First-principles data

According to SevenNet-l3i5 (machine-learned potential), Cs2KRbAu2P2 (Pm) (at 4 GPa) has a lowest optical-branch frequency at the BZ center (negative for an imaginary mode) of 50.25 cm^-1.

At the r2SCAN level, O4 Sb1 Y1 (P21/c) shows an average nearest-neighbor distance at the 6-coordinate Y site of 2.270 angstrom.